Q: What does r²SCAN with HSE06 band edges give for NbB2 on O-terminated diamond(111) (remark: this method failed its lab check)?
A: The n-type SBH is 3.68 eV and the p-type SBH is 1.62 eV.

Task: estimate the r²SCAN with HSE06 band edges result for the GaP(001)–Co interface (remark: this method failed a lab check: a barrier's change between two contacts on one III–V crystal; this method failed a lab check: a barrier's change between two nitrides or other such compounds on Si or Ge).
Answer: n-type SBH 1.25 eV and p-type SBH 0.98 eV

Q: What does r²SCAN+rVV10 with HSE06 band edges give for Cmcm TiSi2(001) on R3m InGaZnO4(11-20) (remark: this method failed a lab check: a barrier's change between two metals on one substrate)?
A: The n-type SBH is -0.12 eV and the p-type SBH is 3.10 eV.

Task: estimate the r²SCAN+rVV10 with HSE06 band edges result for the Tl(0001)/Sr-ended orthorhombic perovskite-type SrHfO3(010) interface.
Answer: n-type SBH 2.73 eV

Q: What does r²SCAN with hybrid band edges give for a Ga0.9Lu0.1O1.09N0.27/GaN stack (remark: a learned potential made the glass; this method failed a lab check: barrier for electrons)?
A: The electron injection barrier is 0.463 eV.

Task: estimate the r²SCAN with HSE06 band edges result for the Si(111)–HfSi interface, with Ba segregation (remark: this method failed its lab check).
Answer: n-type SBH -0.02 eV and p-type SBH 1.14 eV

Task: estimate the r²SCAN+rVV10 with HSE06 band edges result for the Ru(0001)/Ti-ended tetragonal perovskite-type PbTiO3(100) interface.
Answer: n-type SBH 0.84 eV

Q: What does r²SCAN+rVV10 with HSE06 band edges give for a Mo2N(101) contact to CaF2(111) (remark: this method failed a lab check: a barrier's change between two metals on one substrate)?
A: The n-type SBH is 2.39 eV and the p-type SBH is 7.10 eV.

Task: estimate the r²SCAN+rVV10 with HSE06 band edges result for Fd-3m LiGa(100) on P212121 Rb2S5(001) (remark: this method failed a lab check: a barrier's change between two metals on one substrate).
Answer: n-type SBH 0.48 eV and p-type SBH 2.28 eV

Q: What does r²SCAN with hybrid band edges give for a BGaO3/GaN stack (remark: a learned potential made the glass; this method failed a lab check: barrier for electrons)?
A: The electron injection barrier is 2.192 eV.

Task: estimate the r²SCAN+rVV10 with HSE06 band edges result for a MoB2(10-14) contact to AlGaAs2(100) [zincblende (110)] (remark: this method failed a lab check: a barrier's change between two metals on one substrate).
Answer: n-type SBH 0.87 eV and p-type SBH 0.88 eV

Task: estimate the r²SCAN+rVV10 with HSE06 band edges result for an Y(0001) contact to ZrSe2 monolayer (remark: this method failed a lab check: a barrier's change between two contacts, against spectra).
Answer: n-type SBH 0.252 eV and p-type SBH 0.791 eV